According to vdW-DF, Sr2MgIn7 in No. 115 has an electronic density of states near the Fermi level (within about 0.4 eV) of 0.314 states/eV per atom.
At the DFT-HSE06 level, a neutral C interstitial in Pd3Ni5Ge4 in Pm (24-atom cell) shows an electronic density of states near the Fermi level (within about 0.4 eV) of 0.323 states/eV per atom.
At the DFT (LDA) level, As substituting for Sb in Sc4C2SbP in P-6m2 (1 in 4) shows an electronic density of states near the Fermi level (within about 0.4 eV) of 0.262 states/eV per atom.
At the AM05 level, a neutral P vacancy in La6SnP2Se3 in P-1 (36-atom cell) shows an electronic density of states near the Fermi level (within about 0.4 eV) of 0.468 states/eV per atom.